According to rev-vdW-DF2//r2SCAN+rVV10, the reaction Hf* + 4 F* + 2 Htfac(g) → Hf vacancy + HfF2(tfac)2(g) + 2 HF(g) (tfac = trifluoroacetylacetonate) at a top Hf atom (originally bonded to 6 F; already out on the surface, 6.3 Å from its lattice site) on fluorinated (-111) surface of monoclinic HfO2 with 18.3 F atoms per nm² (reconstructed surface, 1.31 nm² cell) (remark: r2SCAN+rVV10 missed its lab check on which materials etch; the surface has many rebuilt forms, and lower ones may exist; the surface is metastable, as it has a lower form) has an overall reaction energy per atom removed of 1.71 eV. At the rev-vdW-DF2//r2SCAN+rVV10 level, the reaction Hf* + 4 F* + SiCl4(g) → Hf vacancy + HfF3Cl(g) + SiFCl3(g) at a top Hf atom (originally bonded to 6 F) on HfF4 (-111) surface (1.78 nm^2 surface supercell) (remark: r2SCAN+rVV10 missed its lab check on which materials etch) shows an overall reaction energy per atom removed of 2.08 eV. According to rev-vdW-DF2//r2SCAN+rVV10, the etch reaction GaF3(s) + 2 Hacnac(g) → GaF(acnac)2(g) + 2 HF(g) (acnac = 4-iminopent-2-en-2-olate) of GaF3 bulk phase in R-3c (remark: only r2SCAN+rVV10 has a lab check's verdict) has an overall reaction energy per atom removed of 1.25 eV. At the RPBE//r2SCAN+rVV10 level, the reaction Cu* + Br* + CO(g) → Cu vacancy + CuBr(CO)(g) at a top Cu atom (originally bonded to 3 Br) on CuBr(110) (1.78 nm² cell) (remark: not checked against measurements; the whole slab distorted, so it may not be the real surface) shows an overall reaction energy per atom removed of -0.33 eV. According to r2SCAN+rVV10, the reaction Fe* + 2 Cl* + pyridine(g) → Fe vacancy + FeCl2(py)(g) (py = pyridine) at a top Fe atom (originally bonded to 5 Cl) on FeCl2 (10-14) surface (1.50 nm^2 surface supercell) (remark: not checked against measurements; includes a rearrangement of the surface; the vacancy's form may be peculiar to r2SCAN+rVV10) has an overall reaction energy per atom removed of 0.92 eV. At the HSE06-D3(BJ)//r2SCAN+rVV10 level, the reaction Sn* + 4 F* + 2 HBr(g) → Sn vacancy + SnF2Br2(g) + 2 HF(g) at a top Sn atom (originally bonded to 6 F) on SnF4 (001) surface (1.65 nm^2 surface supercell) (remark: r2SCAN+rVV10 missed its lab check on which materials etch) shows an overall reaction energy per atom removed of 2.68 eV. According to rev-vdW-DF2//r2SCAN+rVV10, the reaction Sr* + 2 F* + 2 HCOOH(g) → Sr vacancy + Sr(HCOO)2(g) + 2 HF(g) at a top Sr atom (originally bonded to 7 F) on SrF2 (111) surface (1.29 nm^2 surface supercell) (remark: r2SCAN+rVV10 missed its lab check on which materials etch) has an overall reaction energy per atom removed of 5.56 eV. At the HSE06-D3(BJ)//r2SCAN+rVV10 level, the reaction Sn* + 4 F* + 4 CF3COOH(g) → Sn vacancy + Sn(CF3COO)4(g) + 4 HF(g) at a top Sn atom (originally bonded to 5 O and 1 F) on fluorinated rutile SnO2(110), with 9.3 F per nm² (1.29 nm² cell) (remark: r2SCAN+rVV10 missed its lab check on which materials etch; sensitive to the slab's thickness) shows an overall reaction energy per atom removed of 5.64 eV. According to HSE06-D3(BJ)//r2SCAN+rVV10, the reaction Ti* + 4 F* + HCOOH(g) → Ti vacancy + TiF3(HCOO)(g) + HF(g) at a top Ti atom (originally bonded to 4 O and 2 F) on fluorinated anatase TiO2 (101) slab with 10.3 F atoms per square nanometre (1.16 nm^2 surface supercell) (remark: r2SCAN+rVV10 missed its lab check on which materials etch) has an overall reaction energy per atom removed of 4.07 eV. According to rev-vdW-DF2//r2SCAN+rVV10, the etch reaction 1/2 Y2O3(s) + 3 CH3SH(g) → Y(SCH3)3(g) + 1.5 H2O(g) of Y2O3 bulk phase in Ia-3 (remark: only r2SCAN+rVV10 has a lab check's verdict) has an overall reaction energy per atom removed of 3.69 eV. According to r2SCAN+rVV10, the etch reaction Ni(s) + 2 HCl(g) + CO(g) → NiCl2(CO)(g) + H2(g) of bulk Ni in Fm-3m (remark: not checked against measurements; another spin state is close in energy) has an overall reaction energy per atom removed of 0.21 eV. According to ωB97M-V//r2SCAN+rVV10, the reaction La* + 3 Cl* + H(Me2amd)(g) → La vacancy + LaCl2(Me2amd)(g) + HCl(g) (Me2amd = N,N'-dimethylacetamidinate) at a top La atom (originally bonded to 8 Cl) on LaCl3 (10-10) surface (1.96 nm^2 surface supercell) (remark: r2SCAN+rVV10 missed its lab check on which materials etch) has an overall reaction energy per atom removed of 5.55 eV. At the HSE06-D3(BJ)//r2SCAN+rVV10 level, the reaction Hf* + 4 F* + TMEDA(g) → Hf vacancy + HfF4(TMEDA)(g) (TMEDA = tetramethylethylenediamine) at a top Hf atom (originally bonded to 6 F) on amorphous form of HfOF2 (1.39 nm^2 surface supercell) (remark: not checked against measurements; one site of one small amorphous model) shows an overall reaction energy per atom removed of 0.62 eV. According to rev-vdW-DF2//r2SCAN+rVV10, the reaction Zr* + 4 F* + N2H4(g) → Zr vacancy + ZrF4(N2H4)(g) at a top Zr atom (originally bonded to 6 F) on ZrF4(100) in the β phase (1.54 nm^2 surface supercell) (remark: not checked against measurements) has an overall reaction energy per atom removed of 1.59 eV. According to HSE06-D3(BJ)//r2SCAN+rVV10, the reaction Zr* + 4 F* + 2 CH3OH(g) → ZrF2(OCH3)2(g) + 2 HF(g) at the added Zr atom (originally bonded to 6 F) on β-ZrF4(100) with one additional formula unit of ZrF4 (1.54 nm^2 surface supercell) (remark: r2SCAN+rVV10 missed its lab check on which materials etch) has an overall reaction energy per atom removed of 2.36 eV. At the RPBE//r2SCAN+rVV10 level, the reaction Cd* + 2 F* + SiI4(g) → Cd vacancy + CdFI(g) + SiFI3(g) at a top Cd atom (originally bonded to 7 F) on CdF2 (111) surface (1.50 nm^2 surface supercell) (remark: r2SCAN+rVV10 missed its lab check on which materials etch) shows an overall reaction energy per atom removed of 0.74 eV. According to RPBE//r2SCAN+rVV10, the reaction Mg* + 2 F* + 2 CH3COOH(g) → Mg vacancy + Mg(CH3COO)2(g) + 2 HF(g) at a top Mg atom (originally bonded to 5 F) on MgF2 (110) surface (1.58 nm^2 surface supercell) (remark: r2SCAN+rVV10 missed its lab check on which materials etch) has an overall reaction energy per atom removed of 3.73 eV. According to rev-vdW-DF2//r2SCAN+rVV10, the reaction Y* + 3 F* + 2 HCOOH(g) → Y vacancy + YF(HCOO)2(g) + 2 HF(g) at a top Y atom (originally bonded to 8 F) on YF3 (010) surface (1.66 nm^2 surface supercell) (remark: r2SCAN+rVV10 missed its lab check on which materials etch) has an overall reaction energy per atom removed of 5.12 eV. At the HSE06-D3(BJ)//r2SCAN+rVV10 level, the reaction Co* + 2 Cl* + 2 HCOOH(g) → Co(HCOO)2(g) + 2 HCl(g) at the added Co atom (originally bonded to 4 Cl) on CoCl2(10-14) with one added CoCl2 unit (1.49 nm² cell) (remark: r2SCAN+rVV10 missed its lab check on which materials etch) shows an overall reaction energy per atom removed of 1.84 eV. At the r2SCAN+rVV10 level, the reaction Ni* + 2 F* + 2 H(Me2amd)(g) → Ni vacancy + Ni(Me2amd)2(g) + 2 HF(g) (Me2amd = N,N'-dimethylacetamidinate) at a top Ni atom (originally bonded to 5 F) on NiF2 (110) surface (1.20 nm^2 surface supercell) (remark: this method missed its lab check on which materials etch) shows an overall reaction energy per atom removed of 4.81 eV. According to HSE06-D3(BJ)//r2SCAN+rVV10, the reaction Ag* + Cl* + PMe3(g) → Ag vacancy + AgCl(PMe3)(g) at a top Ag atom (originally bonded to 4 Cl) on AgCl(100) (1.81 nm² cell) (remark: not checked against measurements; the whole slab distorted, so it may not be the real surface) has an overall reaction energy per atom removed of 0.94 eV. At the HSE06-D3(BJ)//r2SCAN+rVV10 level, the reaction Al* + 3 F* + NMe3(g) → Al vacancy + AlF3(NMe3)(g) at a top Al atom (originally bonded to 6 F) on 6-coordinate surface site on α-AlF3(01-12) (1.92 nm^2 surface supercell) (remark: not checked against measurements) shows an overall reaction energy per atom removed of 3.30 eV. According to ωB97M-V//r2SCAN+rVV10, the etch reaction BaF2(s) + TMEDA(g) → BaF2(TMEDA)(g) (TMEDA = tetramethylethylenediamine) of BaF2 bulk phase in Fm-3m (remark: only r2SCAN+rVV10 has a lab check's verdict) has an overall reaction energy per atom removed of 2.87 eV. At the ωB97M-V//r2SCAN+rVV10 level, the reaction Mg* + 2 Cl* + dmpe(g) → Mg vacancy + MgCl2(dmpe)(g) (dmpe = 1,2-bis(dimethylphosphino)ethane) at a top Mg atom (originally bonded to 5 Cl) on MgCl2 (10-14) surface (1.56 nm^2 surface supercell) (remark: not checked against measurements) shows an overall reaction energy per atom removed of 1.64 eV.